{"compound": "Hf2Ge", "space_group": "I4/mcm", "system": "W substituting for Ge, 1 in 8", "method": "rev-vdW-DF2", "remark": "doubtful: it includes the strain energy of another functional's geometry", "energy of substitution [eV]": 3.3}
{"compound": "Ga3 In5 P8", "space_group": "Cm", "system": "Se_P (site 5 of 8), 1 in 24", "method": "r2SCAN+SOC", "remark": "doubtful: it includes the strain energy of another functional's geometry", "energy of substitution [eV]": 0.3}
{"compound": "stannite-type Cu2ZnSnSe4", "system": "Mn_Cu, 1 in 8", "method": "MACE-MPA-0 (machine-learned potential)", "energy of substitution [eV]": -0.1}
{"compound": "B2 Ta3", "space_group": "P4/mbm", "system": "Hf_Ta (12-fold site), 1 in 24", "method": "hybrid DFT (HSE06)", "energy of substitution [eV]": 1.0}
{"compound": "SrMg2SnSi", "space_group": "I4mm", "system": "Ga substituting for Sn, 1 in 5", "method": "hybrid DFT (HSE06)", "energy of substitution [eV]": 0.1}
{"compound": "Al1 C2 Hf4 Sb1", "space_group": "P-6m2", "system": "Cd_Sb, 1 in 4", "method": "SOGGA", "energy of substitution [eV]": 0.3}
{"compound": "tetragonal MnN", "system": "Mg_Mn, 1 in 16", "method": "r2SCAN-L", "remark": "doubtful: it includes the strain energy of another functional's geometry", "energy of substitution [eV]": -1.3}
{"compound": "rock-salt ScSe", "space_group": "Fm-3m", "system": "Mo_Sc, 1 in 16", "method": "DFT-LDA", "remark": "doubtful: it includes the strain energy of another functional's geometry", "energy of substitution [eV]": 4.0}